Calculated properties

- Ga3Al3PAs5 (space group P1), neutral Ga vacancy (site 2 of 3), 24-atom cell, from the pure elements: r2SCAN (remark: doubtful) formation energy 3.70 eV
- silver tetrachloroaurate (AgAuCl4), neutral Cl vacancy (2-fold site) in a sheet, 36-atom cell: r2SCAN+D3(BJ)-ATM (remark: doubtful) electron affinity 6.17 eV
- Cu5Co2(100) slab (space group Immm), 6.1 Å film: r2SCAN+rVV10 (remark: doubtful: it includes the strain energy of another functional's geometry) surface energy 2.20 J/m2
- In4AuIrSr2(010) slab (space group Amm2), 11.2 Å film: r2SCAN computed band gap 0.00 eV
- CuPdAsO(100) slab (space group P4/nmm), 7.8 Å film: PBEsol+DMFT computed band gap 0.00 eV
- Ba6ZrS8 (space group Fm-3m), As substituting for S (5-fold site), 1 in 16: PBEsol+SOC net spin moment of the cell 0.992 μB, largest spin moment on one atom 0.293 μB, largest orbital moment on one atom, in size 0.109 μB
- MoTaSi2C4 (space group P3m1): r2SCAN formation energy 0.02 eV/atom
- niobium(III) nitride (NbN) (space group I41md), (110) facet, 5.1 Å film: HSE06 computed band gap 0.58 eV [experiment: bulk NbN (δ, cubic, Fm-3m): band gap 0 eV (a metal, no gap)]
- silver tetrathioarsenate (Ag3AsS4) (space group I-42m): LDA electron effective mass 0.10 m_e
- Ba2Sn3O8 (space group C2/m), (110) surface, 17.1 Å film: HSE12 ionization potential 6.19 eV
- orthorhombic zinc silicon nitride, Ag replacing Zn, 1 in 8: PBEsol (remark: doubtful: the moment doesn't fit the electron count, so bands are partly filled on this k-mesh) net spin moment of the cell 0.841 μB, largest spin moment on one atom 0.207 μB
- Zn2Ca2SiGe (space group P-6m2): r2SCAN+D3(BJ) formation energy -0.59 eV/atom
- hcp hafnium metal(0001) slab, 12.5 Å film: r2SCAN density of states within about 0.2 eV of the Fermi level 1.096 states/eV per atom
- Al9InSb10 (space group P1), neutral Al vacancy (site 9 of 9), 40-atom cell: OFR2 computed widest gap near the Fermi level 0.839 eV, computed gap between filled and empty levels 0.000 eV
- ScHfPtPd (space group F-43m), neutral Pt vacancy, 32-atom cell: optB86b-vdW density of states within about 0.4 eV of the Fermi level 0.890 states/eV per atom
- MoZnF6 (space group C2/m), 2D form, 1 layer: r2SCAN+rVV10 mean distance to the nearest neighbour 1.967 Å, height between the outermost atoms 2.474 Å, lattice constant a 6.291 Å, lattice constant b 7.931 Å